{"formula": "tetragonal platinum aluminum germanide (PtAl4Ge)", "sg": "#123", "xc": "optB88-vdW", "formation energy per atom [eV/atom]": -0.50}